compound & case & functional & remark & smallest-magnitude principal value of the ²⁵Mg hyperfine tensor [MHz] & ²⁵Mg HFC principal component A$_{ii}$ (middle in magnitude) [MHz] & largest-magnitude principal value of the ²⁵Mg hyperfine tensor [MHz] \\
\hline
rock-salt magnesium oxide & vanadium incorporated on the Mg sublattice, charge +1, spin 1, about D4h symmetry, nucleus: Mg with 6 O at 2.08 to 2.13 Å, 3.0 Å from the atom with the most spin, mean of 8 alike & DFT-HSE06 & the isotropic part lacks core polarization & -0.25 & -0.25 & -0.77 \\